Formula	Symmetry	Case	Theory	Result
(211) α-Nb₂C surface	Pnma, orthorhombic	-	r2SCAN meta-GGA	vacuum work function 4.31 eV
aluminum chromium tungsten oxide AlCrW₂O₈	P2/c, monoclinic	-	r2SCAN+U	theoretical band gap E_g 1.42 eV
Ba2SrThTe7	Imm2	-	HSE06 hybrid DFT	theoretical band gap E_g 0.51 eV
CaAl₂(PO₄)₂F₂	C2, monoclinic	-	r2SCAN+U	BTE-calculated LTC along the a axis at room temperature using r2SCAN+U 5.86 W/m-K; lattice thermal conductivity along the b axis at room temperature (BTE, r2SCAN+U) 5.48 W/m-K; r²SCAN+U Boltzmann transport lattice thermal conductivity κ_lat along [001] at room temperature 5.92 W/m-K; phonon thermal conductivity κ_ph in the direction where it is highest, from the Boltzmann equation with r2SCAN+U at room temperature 6.68 W/m-K; thermal-conductivity-weighted median phonon mean free path Λ_50 at room temperature (Boltzmann transport, r2SCAN with Hubbard U) 17.5 nm; average κ_L at room temperature without isotope scattering (r2SCAN+U, phonon BTE) 5.92 W/m-K
AgNi₂TeO₆	P1, triclinic	-	Boltzmann equation in the hybrid HSE06	ratio of coherences' conductivity κ_C to total lattice thermal conductivity at room temperature (Boltzmann equation, HSE06) 4.09 %; average phonon broadening relative to mode frequency at room temperature from the BTE with the HSE06 hybrid functional 2.20 %
ZnAl₂GeN₄	Pmn2₁, orthorhombic	temperature: 300	r2SCAN meta-GGA	c-axis κ_lat at room temperature from first-principles Boltzmann transport (r²SCAN) 75.56 W/m-K
Y₅SiS₄	I4/m, tetragonal	-	r2SCAN with the coupling to phonons	Sommerfeld constant from r2SCAN with any spin-orbit coupling correction included 10.60 mJ/(mol K²)
Ir-Al compound IrAl₃	P6₃/mmc, hexagonal	(101̄1) surface	r2SCAN meta-GGA	γ_surf 1.31 J/m^2
barium lanthanum silver fluoride Ba₂LaAgF₈	I4/mmm, tetragonal	-	HSE06 hybrid DFT	theoretical band gap E_g 5.58 eV
nickel hafnium fluoride NiHfF₆	R3̄, rhombohedral	-	r2SCAN+U	crystallographic density D_x 5.15 g/cm³; formation energy ΔE_cp relative to the most competing phases 13 meV atom⁻¹
ytterbium vanadium oxide Yb₂V₂O₇	Fd3̄m, cubic	-	r2SCAN meta-GGA	formation enthalpy -3.07 eV atom⁻¹
LiSi₂N₃	Cmc2₁, orthorhombic	-	an optimally tuned hybrid (PBE-based)	theoretical E_g,dir − E_g,fund (OT hybrid functional) 0.49 eV; tuned short-range exact-exchange admixture 29.5 %; spread of the WF selected for tuning 1.33 Å²
Pr-Rh-Cu compound Pr₂Rh₂Cu	Cmce, orthorhombic	-	DFT (PBEsol)	modulus of rigidity 27 GPa; Young's modulus E 74 GPa
(101̄0) Th₅CSb₃ surface	P6₃/mcm, hexagonal	-	r2SCAN meta-GGA	vacuum work function 3.64 eV
Zr-Co-Pb compound Zr₂Co₂Pb	P4/mbm, tetragonal	-	r2SCAN meta-GGA	maximum atomic magnetic moment μ_max 1.49 μ_B; μ_0M_s 0.00 T; abs((N_↑ − N_↓)/(N_↑ + N_↓)) at E_F 0.00 %; magnetic energy difference ΔE = E_other − E_FM (lowest-energy other order) -64 meV per magnetic atom
Pd3Se2	R32	-	r2SCAN meta-GGA	formation enthalpy -0.31 eV atom⁻¹